Simulation summary

At the r2SCAN (VASP) level, substitutional Pb solute on the Au site at a coherent (111) twin boundary in Au in Fm$\bar{3}$m (remark: this method missed its lab check) shows a change in fault energy per 1% of sites, estimated for a dilute random solid solution of -1.2 mJ/m².

At the r²SCAN level, bismuth on a rhenium site at an I2-type (0001) stacking fault in Re in P6$_{3}$/mmc (remark: this method missed its lab check; the reference site may not be converged) shows a change in fault energy per 1% of sites, estimated for a dilute random solid solution of -3.6 mJ/m².